Computed values

Crystal  Symmetry  Functional  Remark  Result
Rb2LiDyCl6  P21/c  hybrid DFT (HSE06)  4f levels left out  calculated minimum vertical gap between the valence and conduction bands 6.55 eV
AcZn$_{2}$VN$_{4}$  I-42m, tetragonal  DFT (r2SCAN)  -  r2SCAN band gap before spin-orbit correction 1.44 eV
FeScO$_{2}$Cl$_{2}$  Pmm2, orthorhombic  r²SCAN+U+rVV10 shifted to the HSE06 gap  -  E$_{onset}$ (direct absorption, α = 1/μm) 3.50 eV; calculated optical absorption onset relative to E$_{g}$ 0.07 eV; E$_{onset}$ (direct absorption, α = 10/μm) 3.82 eV; direct-transition absorption coefficient α(589 nm) 0.00 per μm; ideal solar cell efficiency for a 0.5 μm thick absorber with direct absorption only 1.3 %
VCr$_{3}$Mn$_{2}$  Cm, monoclinic  DFT (r2SCAN)  metallic, and in good metals electrons carry most of the heat  Pugh ratio (K/G) 1.09; longitudinal sound velocity 5.35 km s⁻¹; transverse speed of sound 3.43 km s⁻¹; Debye-averaged speed of sound 3.77 km s⁻¹; Debye characteristic temperature 472 K; amorphous limit of the lattice thermal conductivity 1.2 W/m·K
Ni$_{2}$Pt$_{2}$SnSi  P4mm, tetragonal  DFT (r2SCAN)  -  formation energy from the elements -0.42 eV atom⁻¹
Cs$_{2}$GeO$_{3}$  P2$_{1}$/c, monoclinic  DFT (r2SCAN)  -  r2SCAN band gap before spin-orbit correction 3.81 eV
Co$_{2}$V$_{2}$O$_{5}$(SeO$_{3}$)$_{2}$  P2$_{1}$/m, monoclinic  hybrid DFT (HSE06)  -  calculated energy band gap 2.82 eV
Sc$_{6}$As$_{2}$Te$_{3}$Se  C2/m, monoclinic  DFT (r2SCAN)  -  V/N 22.9 Å³ per atom